* ZnZr2N (Cmcm): r2SCAN meta-GGA ΔEf -1.15 eV/atom
* KGd2AgS4 (Cmcm): r2SCAN meta-GGA net magnetic moment μ 0.00 μB per atom
* NiCoScSi3 (I4/mmm): r2SCAN meta-GGA shear modulus 93 GPa, Young modulus 233 GPa
* Y3Mg2Pd3 (P63/mcm): r2SCAN meta-GGA ρ(300 K) for 8 nm × 8 nm wire (r2SCAN, SOC-corrected where applicable) 87.9 μΩ·cm, Drude relaxation time at room temperature (r2SCAN, with any spin-orbit correction) 9.8 fs, ρph(77 K) from Ziman's formula (r2SCAN, with any SOC correction) 13.49 μΩ·cm, Drude plasma energy at the r2SCAN level, with any correction for the spin-orbit interaction 2.70 eV, phonon-limited temperature coefficient of resistivity α (300 K) 0.348 % per K, resistivity anisotropy ρ_max/ρ_min (r2SCAN, with any spin-orbit correction) 1.06
* Li2SiS3 (Cmc2_1): Boltzmann equation in r2SCAN+rVV10 coherence fraction κC/(κP + κC) at room temperature from r2SCAN BTE calculations 3.00 %, anisotropy factor κ_lat(max)/κ_lat(min) at room temperature from the BTE with the r2SCAN meta-GGA 1.39, smallest eigenvalue of the κL tensor at room temperature (r2SCAN-BTE) 5.07 W m-1 K-1, mean relative spectral width of the phonon modes at room temperature from Boltzmann transport theory at the r²SCAN level 1.60 %, average κL at room temperature (BTE, r2SCAN) 6.04 W m-1 K-1
* magnesium boron nitride (Mg3BN3) (P6_3/mmc): strained cells' stresses (r2SCAN) longitudinal elastic modulus (AMSET input) 164 GPa
* GaInZnTe4 (I-4): r2SCAN+rVV10 κL along a at room temperature (BTE, r2SCAN) 4.67 W m-1 K-1, lattice contribution to the thermal conductivity along b at room temperature (Boltzmann transport, r2SCAN meta-GGA) 4.67 W m-1 K-1, κL along c at room temperature (r2SCAN-BTE) 3.69 W m-1 K-1, phonon mean free path at 50% cumulative lattice thermal conductivity at room temperature (BTE, r2SCAN) 72.8 nm, isotopically pure average lattice thermal conductivity at room temperature (r2SCAN, BTE) 4.42 W m-1 K-1, fractional four-phonon contribution to the inverse lifetime of heat-carrying phonons at room temperature from Boltzmann transport theory at the r2SCAN level 8.8 %
* ZnPa5 (C2/m): r2SCAN meta-GGA K0 101 GPa
* (111)-oriented CdCu4Hf surface (F-43m): r2SCAN meta-GGA surface energy γ 1.80 J/m2
* beta′-AlTiNi2: phonons alone in r2SCAN, at 300 K electronic mean free path ℓ at room temperature from r²SCAN, with any spin–orbit coupling correction included 2.5 nm, r2SCAN electron-phonon resistivity at room temperature, SOC-corrected where applicable 41.94 μΩ·cm
* ScCu2Al (Fm-3m): phonons alone in r2SCAN, at 300 K electronic mean free path ℓ at room temperature from r²SCAN, with any spin–orbit coupling correction included 10.2 nm, r2SCAN electron-phonon resistivity at room temperature, SOC-corrected where applicable 13.55 μΩ·cm
* K2BaMg2Pb5 (Immm): r2SCAN, with independent particles 365 nm k value of the film 2.79, real part of the film's complex refractive index at 365 nm 1.51
* (211)-oriented BiBa3O surface (Pm-3m): r2SCAN meta-GGA work function Φ 2.31 eV
* 14H-silicon carbide: HSE06 hybrid DFT computed bandgap energy 2.69 eV [observed: SiC (6H): band gap 3.0 eV (indirect, approximate)]
* Ho3WO7 (C2221): r2SCAN+U K0 157 GPa
* orthorhombic silicon disulfide (Ibam): r2SCAN+rVV10 shear modulus 8 GPa, Young modulus 21 GPa
* Ho2Sn2O7 (Fd-3m): r2SCAN meta-GGA electronic part of the relative permittivity at the r²SCAN level 4.02
* Rb2Sb3Te6 (C2/m): r2SCAN+rVV10 atomic volume 38.7 A^3/atom
* Ga2Si2O7 (C2/c): G0W0 with spin-orbit coupling computed bandgap energy 7.25 eV
* AgHg2AlSe4 (I-42m): r2SCAN meta-GGA r2SCAN electron-phonon coupling constant λ at a doping of 0.1 holes per atom 0.51, r2SCAN ωln for hole doping of 0.1 per atom 6.9 meV, Tc (anisotropic, r2SCAN, 0.1 holes/atom) 0.9 K, r2SCAN superconducting transition temperature at a doping of 0.1 holes per atom 0.8 K
* Mo5As4 (I4/m): r2SCAN meta-GGA shear modulus 91 GPa, Young modulus 230 GPa
* In2Sn (C2/m): vdW-DF3-opt2 ΔEf 0.01 eV/atom
* ZrHf2N4 (Cmcm), temperature: 300, mass of: N, mass: 100.0: Boltzmann equation in r2SCAN, with N's mass set to 100 wave-like tunneling fraction of the lattice thermal conductivity at room temperature from the Boltzmann transport equation in r2SCAN with the mass of one element altered 7.13 %, r2SCAN BTE 4ph share of heat-carrying phonon scattering at room temperature with mass substitution on one element 9.9 %, phonon MFP at 50% κL accumulation at room temperature from the r2SCAN BTE with the atomic mass of one element modified 10.2 nm, lattice thermal conductivity along the a axis at room temperature from the Boltzmann transport equation in r2SCAN with the atomic mass of one element changed 9.66 W m-1 K-1, phonon thermal conductivity along the b axis at room temperature from r²SCAN Boltzmann transport calculations with the mass of one atomic species modified 6.05 W m-1 K-1, phonon thermal conductivity in the c direction at room temperature from the BTE with r2SCAN force constants and one element assigned a different mass 4.11 W m-1 K-1
* BeAg2GeO4 (I-4): AMSET without the carriers' screening of phonons (r2SCAN's bands fitted to HSE06's, with spin-orbit coupling) Fröhlich scattering fraction for holes in the impurity-free crystal at room temperature 82 %, AMSET peak σS² along the most favorable axis divided by σS² along the least favorable axis at equal p-type doping and 300 K 9.6, (S²σ)_max for hole doping along the highest-PF axis (AMSET, T = 300 K) 5.7 μW/(cm K²), p-type conductivity at p = 10¹⁹ cm⁻³ and 300 K (AMSET) 2 S/cm, μh (p = 10¹⁹ cm⁻³, 300 K, AMSET) 1 cm2/V·s